According to PBEsol, orthorhombic CsMg3CdAs3 in Pmm2 has a hole effective mass (harmonic mean over directions) of 1.313 m_e, a G_Hill of 18.78 GPa, an E_VRH of 46.40 GPa, a Poisson's ratio νH in the Hill approximation of 0.235 and a longitudinal sound velocity vl (polycrystalline) of 3.571 km/s.
According to PBEsol, rhombohedral B2Al5P7 in R3m has a hole effective mass (harmonic mean over directions) of 0.357 m_e.
At the r2SCAN level, tetragonal LiCd2InSe4 in I-42m (-3% equibiaxial strain in (001)) shows a hole effective mass (harmonic mean over directions) of 0.358 m_e, a strain energy Es of 6.574 meV per atom and a half-trace of the in-plane stress tensor (compression negative) of -1.289 GPa.
At the r2SCAN level, NaHg2GaO4 in I-42m shows a hole effective mass (harmonic mean over directions) of 0.324 m_e.
At the PBEsol level, rhombohedral Ga4B3N6P in R3m shows a hole effective mass (harmonic mean over directions) of 0.398 m_e.
According to HISS, alpha-La2WO6 (-2.25% biaxial strain in (001), no Poisson relaxation) (remark: doubtful) has a hole effective mass (harmonic mean over directions) of 2.288 m_e.
According to PBEsol, tetragonal Mg4CoSTe4 in I-4 has a hole effective mass (harmonic mean over directions) of 1.495 m_e and a largest atomic spin magnetic moment of 2.124 Bohr magnetons.
At the r2SCAN level, hexagonal CsNbS2 in P-6m2 shows a hole effective mass (harmonic mean over directions) of 0.460 m_e, a G_Hill of 45.68 GPa, an E_VRH of 113.5 GPa, an elastic stiffness c11 of 138.4 GPa and an elastic stiffness c12 of 49.80 GPa.
At the PBEsol level, hexagonal Zn3S2Te in P6_3mc (remark: doubtful: the gap is so narrow that the bands may be inverted) shows a hole effective mass (harmonic mean over directions) of 0.283 m_e.
According to r²SCAN+rVV10, triclinic C20H10N4O2 in P-1 (pressure: 1 GPa) has a hole effective mass (harmonic mean over directions) of 2.715 m_e.
At the vdW-DF-C09 level, orthorhombic ordered Sn0.5Ge0.5O2 in Cmmm (-1.2% equibiaxial strain in (100)) shows a hole effective mass (harmonic mean over directions) of 1.341 m_e.
According to PBEsol, NaScSn2O6 in P4/mmm has a hole effective mass (harmonic mean over directions) of 1.473 m_e.